The O–Ge complex (O_{C}–Ge_{C}) in C (Fd-3m) (charge +2, atom: Ge with 3 C at 1.76 Å and 1 O at 1.82 Å, part of the defect) was studied in r2SCAN ΔSCF (remark: such values missed their lab check; one k-point can split like atoms by about 0.3 eV), where its Ge 2p core-level binding energy shift relative to substitutional Ge on the C site in charge state 0 equals 3.01 eV, its initial-state Ge 2p binding-energy shift with respect to the Ge_C defect with charge 0 equals 2.83 eV and its final-state component of the Ge 2p CLS (vs. Ge_C with q = 0) equals 0.18 eV.